Computed values

- δ′-LiAl₃ (Pm3̄m, #221): r²SCAN+D3(BJ)-ATM softest optical mode frequency at q = 0 (negative if unstable) 231.7 cm^-1
- ordered AlP₀.₅Sb₀.₅ (R3m, #160): DFT (PBE) theoretical E_gap 0.36 eV
- intermetallic Pt₂NiAg₂Cu₇ (Pmm2, #25), -1% (001) biaxial strain: DFT (LDA) unit cell dimension a 3.610 Å, unit cell dimension b 3.649 Å, lattice constant c 11.22 Å, mass per unit volume 12.46 g/cm^3, ⟨dNN⟩ 2.555 Å, min. Pt–1NN distance 2.552 Å
- ordered CdS₀.₅Se₀.₅ (Pmn2₁, #31): WC (remark: doubtful: it includes the strain energy of another functional's geometry) energy relative to the Cm ordering -0.949 meV/atom
- PdC6 (P6/mmm): r²SCAN+rVV10 ΔEf 0.28 eV per atom
- Cd3NiS4 (Amm2): DFT (PBE) mass per unit volume 4.590 g/cm^3, ⟨dNN⟩ 2.413 Å, unit cell dimension a 4.098 Å, unit cell dimension b 8.142 Å, lattice constant c 11.37 Å, average of the 4 shortest interatomic distances from the Ni site 2.316 Å
- SnHgSTe (Pmn2₁, #31): rev-vdW-DF2 electronic density of states near the Fermi level (within about 0.2 eV) 0.107 states/eV per atom
- titanium tantalum telluride TiTaTe₄ (P3̄m1, #164), uniaxial strain ε = -4.5% along [112̄0]: DFT (LDA) volume 24.5 Å3/atom
- hcp ruthenium, -1.2% (112̄0) biaxial strain: MACE-MPA-0 (machine-learned potential) strain energy 9.591 meV/atom, average in-plane stress (tensile positive) -9.424 GPa
- indite (iron indium sulfide), uniaxial strain ε = +1.2% along [001]: hybrid DFT (HSE06) total magnetic moment per atom 0.57 μB/atom
- Hf2GeSiO8 (I-4): HSE06@PBE theoretical E_gap 6.59 eV
- intermetallic CoNiSn₄ (P4/mmm, #123): MACE-MPA-0 (machine-learned potential) B0 80 GPa